Q: What does VASP (PBEsol with hybrid band edges) give for Ge grown at 800 °C and doped with Ga to 10^17.3 cm⁻³ (remark: in holes, at the solubility limit)?
A: The log₁₀ of the upper limit on doping in cm⁻³ is 20.58.

Task: estimate the DFT code (r²SCAN) result for tantalum-doped WS2 with a dopant concentration of 10^20.23 cm⁻³, annealed at 425 °C after growth at 900 °C, an anion share of 0.3 and a hydrogen partial pressure of 10^−3.5 bar (remark: hydrogen from H2 or its compound with the anion, whichever gives it the lower chemical potential; in holes, at the solubility limit).
Answer: log₁₀ of the upper limit on doping in cm⁻³ 20.69

Q: What does VASP (PBEsol) give for sodium-doped SnS with a dopant concentration of 10^19.4 cm⁻³, annealed at 350 °C after growth at 700 °C, an anion share of 1 and a hydrogen partial pressure of 10^−4 bar (remark: hydrogen from H2 or its compound with the anion, whichever gives it the lower chemical potential; in holes, at the solubility limit)?
A: The log₁₀ of the upper limit on doping in cm⁻³ is 20.74.